the gas-phase dissociative electron attachment e⁻ + LaH(OEt)2 → LaH(OEt)⁻ + OEt by PBE0-D3(BJ)//ωB97X-D3(BJ) (remark: not checked against measurements; a structure keeps a stray imaginary mode) => reaction threshold energy from thermochemistry at 0 K 3.94 eV
Si–O bond cleavage in Si(OH)3-OSiH3 (a cluster model of SiO2) by H3PO4 in aqueous solution, 2 extra explicit H2O, [etchant] = 1 M, associative pathway by LC-ωPBE-D3(BJ)/SMD//B3LYP-D4 (remark: this method missed its lab check; a structure keeps a stray imaginary mode) => ΔG of TS1 for Si-O bond formation at 25 °C with respect to the separate reactants 43.9 kJ mol⁻¹, Gibbs free energy change from the separated reactants to the second intermediate, an adduct, at 25 °C 55.1 kJ mol⁻¹